Computed values

With r²SCAN, we obtain for ReFeP in Pnma an intraband plasma frequency of 1.17 eV, an rms band velocity at the Fermi level of 1.53 ×10⁵ m/s, an interconnect figure of merit ρλ of 67.4 ×10⁻¹⁶ Ω m², a minimum plasma energy ħω_p of 0.89 eV, a ħω_p (max) of 1.38 eV and a product of resistivity and electron mean free path along the most favourable axis of 53.4 ×10⁻¹⁶ Ω m². Calculations on Np₂K₂S₅ in Cmce, No. 64 with r²SCAN yield a magnitude of the Np spin magnetic moment with spin-orbit coupling of 2.80 μB and a total spin magnetization with SOC of 5.74 μB per formula unit. With r2SCAN+rVV10 shifted to the HSE06 gap, we obtain for AgC4N3 in Ima2 an optical absorption edge at 1 μm⁻¹ (direct transitions only) of 4.72 eV, a calculated E_onset − E_g of 0.05 eV, an optical absorption edge at 10 μm⁻¹ (direct transitions only) of 4.83 eV, a coefficient of direct absorption for 589 nm light of 0.00 per μm and an ideal solar cell efficiency for a 0.5 μm thick absorber with direct absorption only of 0.0 %. Calculations on Sn₂Ag₂Ca in C2/m, No. 12 with r²SCAN yield a DOS(E_F) of 0.34 per eV per atom. Calculations on GaSeCl in Pmn2₁, No. 31 with r2SCAN+rVV10 shifted to the HSE06 gap yield an optical absorption edge at 1 μm⁻¹ (direct transitions only) of 3.89 eV, a calculated E_onset − E_g of 0.05 eV, an optical absorption edge at 10 μm⁻¹ (direct transitions only) of 4.23 eV, a coefficient of direct absorption for 589 nm light of 0.00 per μm and an ideal solar cell efficiency for a 0.5 μm thick absorber with direct absorption only of 0.1 %. Calculations on ZrYO₃ in C2, No. 5 with HSE yield a calculated E_gap of 1.20 eV. With r²SCAN, we obtain for Nb2Ge in I4/mmm a reflectivity at 450 nm of 47 %, a reflectivity at 550 nm of 55 %, a reflectivity at 633 nm of 58 % and a reflectivity at 650 nm of 58 %. Calculations on MoPt12Ga3 in P4/mmm with r²SCAN yield a first-neighbor distance r(Pt–Ga) of 2.68 Å, a first-neighbor distance r(Mo–Pt) of 2.75 Å and a closest Pt–Pt contact distance of 2.75 Å. With r2SCAN+rVV10, we obtain for TcRbBr₅ in C2/c, No. 15 an effective mass of holes normal to the (100) plane of 3.0 m₀, a m_h* along b of 4.3 m₀ and a m*_h,∥c of 19 m₀. Calculations on RhY₂K₃O₆ in C2/m, No. 12 with r²SCAN yield an electron effective mass along a direction 8° from [10−1] of 2.6 m₀, an electron effective mass along b of 9.7 m₀ and an electron effective mass along [101] of 10 m₀. With r²SCAN, we obtain for Y₂CaGe₂ in P4/mbm, No. 127 an elastic stiffness C11 of 122 GPa, an elastic stiffness C12 of 51.0 GPa, an elastic stiffness C13 of 33.8 GPa, an elastic stiffness C33 of 126 GPa, an elastic stiffness C44 of 57.2 GPa and an elastic stiffness C66 of 56.5 GPa. With r²SCAN, we obtain for CuSc5S4 in C2/m a real part of the dielectric constant at a wavelength of 633 nm of -6.5 and an Im(ε) at 633 nm of 9.9. Calculations on Sn₄RhNiSr₂ in Amm2, No. 38 with r²SCAN yield a compression modulus of 60 GPa. With r²SCAN, we obtain for Au₂Cu₅Pt in I4/mmm, No. 139 an ε_2 at 0.5 eV excluding the intraband (Drude) term of 35, an ε_2 at 0.75 eV excluding the intraband (Drude) term of 40, an ε_2 at 1 eV excluding the intraband (Drude) term of 33, an ε_2 at 1.25 eV excluding the intraband (Drude) term of 19, an ε_2 at 1.5 eV excluding the intraband (Drude) term of 17 and an ε_2 at 2 eV excluding the intraband (Drude) term of 13. With r2SCAN+rVV10, we obtain for La5SbS4 in Immm an occupied Sb 5p band center relative to the Fermi level of -2.52 eV, an electron occupation of the 3p subshell per sulfur atom of 4.5 and an occupied S 3p band center relative to the Fermi level of -4.55 eV. Calculations on VCrS₃ in R-3, No. 148 with r²SCAN yield an electron DOS mass m_de of 4.0 m₀, a conduction-band effective DOS at room temperature of 2e+20 cm⁻³, a CB1–CB2 separation within the CBM spin channel of 0.15 eV, a hole effective mass m_p* of 2.0 m₀, a valence-band density-of-states effective mass of 5.1 m₀ and a hole effective density of states (Nv) at room temperature of 2.9e+20 cm⁻³. Calculations on Ag2CuZnF6 in P21/c with r2SCAN shifted to the HSE06 gap yield an optical absorption edge at 1 μm⁻¹ (direct transitions only) of 3.69 eV, a calculated E_onset − E_g of 0.00 eV, an optical absorption edge at 10 μm⁻¹ (direct transitions only) of 5.76 eV, a coefficient of direct absorption for 589 nm light of 0.00 per μm and an ideal solar cell efficiency for a 0.5 μm thick absorber with direct absorption only of 0.5 %. Calculations on Rh₂LaGe₂ in P4/nmm, No. 129 with r²SCAN yield a zz component of the La electric-field-gradient tensor in its principal axis system of 3.17 ×10²¹ V/m², a lanthanum electric field gradient (EFG) asymmetry parameter of 0.00, an absolute value of eQV_zz/h at the lanthanum nucleus of 15.8 MHz and a La NQR frequency ν_NQR (highest line) of 3.39 MHz. Calculations on Ag₂LaSrGe₂ in P-3m1, No. 164 with r²SCAN yield an electron occupation of the 5d subshell per lanthanum atom of 2.0, an occupied La 5d band center relative to the Fermi level of -2.12 eV, an electron occupation of the 4f subshell per lanthanum atom of 0.2, an occupied La 4f band center relative to the Fermi level of -1.14 eV, an electron occupation of the 4d subshell per silver atom of 9.8 and an occupied Ag 4d band center relative to the Fermi level of -4.91 eV. Calculations on PtPdNiMo in P4mm, No. 99 with r²SCAN yield an elastic stiffness C11 of 399 GPa, an elastic stiffness C12 of 130 GPa, an elastic stiffness C13 of 194 GPa, an elastic stiffness C33 of 301 GPa, an elastic stiffness C44 of 118 GPa and an elastic stiffness C66 of 62.7 GPa. With r2SCAN+U, we obtain for NiGdO₂ in C2/m, No. 12 a linear pressure coefficient of E_g of 4.8 meV/GPa, a calculated bandgap volume deformation potential α_V of -0.55 eV, a d ln μ/d ln V of the magnetic moment μ of 0.04 and a bulk modulus B of 115 GPa. Calculations on Ti₂CrSr₃O₉ in C2/m, No. 12 with r2SCAN+U yield an electron effective mass along b of 0.49 m₀ and an electron effective mass along a direction 20° from [101] of 0.66 m₀. With r²SCAN, we obtain for SrRhIn2Al2 in Pmma a Sr 4d partial density of states at the Fermi level per eV per Sr atom of 0.22, a Rh 4d partial density of states at the Fermi level per eV per Rh atom of 0.18, an In 5s partial density of states at the Fermi level per eV per In atom of 0.017, an In 5p partial density of states at the Fermi level per eV per In atom of 0.24 and an Al 3p partial density of states at the Fermi level per eV per Al atom of 0.15. Calculations on AgPH₂Se₂ in C2/m, No. 12 with r2SCAN+rVV10 yield a calculated E_gap of 1.51 eV.